{"compound": "TDMAH/IrO₂(110) (clean surface)", "system": "coverage 0.83 per nm², reacted: split into HfC8H23N4 (on Ir and O) and H (on Ir), 1 C-H bond opened", "method": "rev-vdW-DF2", "remark": "the thin slab distorts", "minimum Hf-Ir distance between adsorbate Hf and surface Ir [Å]": 2.73}